DFT results

Formula	System	Theory	Remark	D_0 [eV]
reaction SeOCl(g) → SeCl(g) + O(g)	-	PBE0-D3(BJ)//ωB97X-D3(BJ)	not checked against measurements	3.94
gas-phase dissociation HfCpBr3 → HfBr3 + Cp	-	B2GP-PLYP-D3(BJ)//ωB97X-D3(BJ)	not checked against measurements	4.75
the gas-phase dissociation MeSH → CH3 + SH	parent molecule: methanethiol	ωB97M-V//ωB97X-D3(BJ)	not checked against measurements	3.17
reaction InH(OH)2(g) → In(OH)2(g) + H(g)	-	CCSD(T)//ωB97X-D3(BJ)	not checked against measurements	2.93
gas-phase dissociation HNMe2 → NMe2 + H	parent molecule: dimethylamine	r2SCAN-D4//ωB97X-D3(BJ)	not checked against measurements	3.69
the gas-phase dissociation WCl5(C2H4) → WCl4(C2H4) + Cl	-	r2SCAN-D4//ωB97X-D3(BJ)	not checked against measurements; a ground state's spin is unsure	2.57
the gas-phase dissociation ZnCl2(PH3) → ZnCl(PH3) + Cl	-	PBE0-D3(BJ)//ωB97X-D3(BJ)	not checked against measurements	4.48
gas-phase dissociation nBuNH2 → nPr + CH2NH2	parent molecule: butylamine	CCSD(T)//ωB97X-D3(BJ)	not checked against measurements	3.47
the gas-phase dissociation LaCl3(NHMe2) → LaCl3 + HNMe2	-	r2SCAN-D4//ωB97X-D3(BJ)	not checked against measurements	1.39
gas-phase dissociation Mo(CO)(CNMe) → Mo(CNMe) + CO	CNMe: methyl isocyanide	r2SCAN-D4//ωB97X-D3(BJ)	not checked against measurements; a ground state's spin is unsure	1.72
gas-phase dissociation SnMe(NH2) → Sn(NH2) + CH3	-	ωB97M-V//ωB97X-D3(BJ)	not checked against measurements	2.47
gas-phase dissociation MoOCl(NEt2) → MoCl(NEt2) + O	-	r2SCAN-D4//ωB97X-D3(BJ)	not checked against measurements; a ground state's spin is unsure	6.64
reaction AsFCl2(g) → AsCl2(g) + F(g)	-	B2GP-PLYP-D3(BJ)//ωB97X-D3(BJ)	not checked against measurements	4.48
the gas-phase dissociation La(vinyl)Cl2 → La(vinyl)Cl + Cl	-	PBE0-D3(BJ)//ωB97X-D3(BJ)	not checked against measurements	5.30
gas-phase dissociation GeCl3(NEt2) → GeCl2(NEt2) + Cl	-	PBE0-D3(BJ)//ωB97X-D3(BJ)	not checked against measurements	3.68
the gas-phase dissociation SiH2BrI → SiHBrI + H	-	r2SCAN-D4//ωB97X-D3(BJ)	not checked against measurements	3.52
the gas-phase dissociation SiH3(SH) → SiH3 + SH	-	ωB97M-V//ωB97X-D3(BJ)	not checked against measurements	3.77
reaction IF4(g) → IF3(g) + F(g)	-	PBE0-D3(BJ)//ωB97X-D3(BJ)	not checked against measurements	1.94
the gas-phase dissociation HfCl3(OMe) → HfCl3 + OCH3	-	ωB97M-V//ωB97X-D3(BJ)	not checked against measurements	5.34
gas-phase dissociation Si(nPr)F3 → SiF3 + nPr	-	B2GP-PLYP-D3(BJ)//ωB97X-D3(BJ)	not checked against measurements	4.12
the gas-phase dissociation InCl(NEt2) → InCl + NEt2	-	ωB97M-V//ωB97X-D3(BJ)	not checked against measurements	0.54
the gas-phase dissociation WH → W + H	-	CCSD(T)//ωB97X-D3(BJ)	not checked against measurements; a ground state's spin is unsure	2.81
gas-phase dissociation RuMe(CO)2 → RuMe(CO) + CO	-	PBE0-D3(BJ)//ωB97X-D3(BJ)	not checked against measurements	1.81
reaction SiF(NH2)2(g) → Si(NH2)2(g) + F(g)	-	r2SCAN-D4//ωB97X-D3(BJ)	not checked against measurements	4.78
reaction TiH4(g) → TiH3(g) + H(g)	-	ωB97M-V//ωB97X-D3(BJ)	not checked against measurements	2.26
reaction PCl5(g) → PCl4(g) + Cl(g)	-	PBE0-D3(BJ)//ωB97X-D3(BJ)	not checked against measurements	2.29
reaction NbF2(g) → NbF(g) + F(g)	-	B2GP-PLYP-D3(BJ)//ωB97X-D3(BJ)	not checked against measurements	6.70
gas-phase dissociation GeCpCl3 → GeCl3 + Cp	-	PBE0-D3(BJ)//ωB97X-D3(BJ)	not checked against measurements	2.47
reaction IrOCl(g) → IrO(g) + Cl(g)	-	r2SCAN-D4//ωB97X-D3(BJ)	not checked against measurements; a ground state's spin is unsure	4.32
the gas-phase dissociation SiH3(OiPr) → SiH3 + OiPr	-	CCSD(T)//ωB97X-D3(BJ)	not checked against measurements	4.80
reaction PO2(OH)(g) → PO(OH)(g) + O(g)	-	r2SCAN-D4//ωB97X-D3(BJ)	not checked against measurements	5.12
gas-phase dissociation Rh(allyl)(CO)3 → Rh(CO)3 + allyl	-	r2SCAN-D4//ωB97X-D3(BJ)	not checked against measurements	2.20